Computed values

Ca2PCl (#15) was studied in r²SCAN+rVV10 shifted to the HSE06 gap, where its n∞ equals 2.31, its optical dielectric constant equals 5.33, its refractive index at 589 nm equals 2.55, its static electronic birefringence equals 0.054, its optical birefringence at 589 nm equals 0.155 and its photon energy at which the direct absorption coefficient reaches 1 μm⁻¹ equals 2.42 eV.
RbInPu2Br8 (#10) was studied in r²SCAN+rVV10 shifted to the HSE06 gap, where its n∞ equals 1.85, its optical dielectric constant equals 3.42, its refractive index at 589 nm equals 1.91, its static electronic birefringence equals 0.133, its optical birefringence at 589 nm equals 0.159 and its photon energy at which the direct absorption coefficient reaches 1 μm⁻¹ equals 2.82 eV.
Within r²SCAN+rVV10 shifted to the HSE06 gap, BiBrCl2 (#8) is found to have a n∞ of 2.13, an optical dielectric constant of 4.52, a refractive index at 589 nm of 2.23, a static electronic birefringence of 0.082, an optical birefringence at 589 nm of 0.099 and an Abbe number of 15.
Within r²SCAN shifted to the HSE06 gap, Sn5O2(PO4)2 (P-1) is found to have a n∞ of 1.98, an optical dielectric constant of 3.92, a refractive index at 589 nm of 2.06, a static electronic birefringence of 0.069, an optical birefringence at 589 nm of 0.090 and an Abbe number of 17.
Within r²SCAN+rVV10 shifted to the HSE06 gap, RbAsPo2 (#166) is found to have a n∞ of 4.63, an optical dielectric constant of 21.4, a refractive index at 589 nm of 4.63, a static electronic birefringence of 1.396, an optical birefringence at 589 nm of 0.224 and a photon energy at which the direct absorption coefficient reaches 1 μm⁻¹ of 0.61 eV.
Within r²SCAN+U shifted to the HSE06 gap, Li4CrF6 (P21/c) is found to have a n∞ of 1.42, an optical dielectric constant of 2.02, a refractive index at 589 nm of 1.43, a static electronic birefringence of 0.010, an optical birefringence at 589 nm of 0.010 and an Abbe number of 99.
Within r²SCAN shifted to the HSE06 gap, NaCeVO5 (#15) is found to have a n∞ of 1.96, an optical dielectric constant of 3.84, a refractive index at 589 nm of 2.02, a static electronic birefringence of 0.156, an optical birefringence at 589 nm of 0.174 and an Abbe number of 22.
Within r²SCAN shifted to the HSE06 gap, RbGeON (#29) is found to have a n∞ of 1.84, an optical dielectric constant of 3.39, a refractive index at 589 nm of 1.87, a static electronic birefringence of 0.033, an optical birefringence at 589 nm of 0.037 and an Abbe number of 38.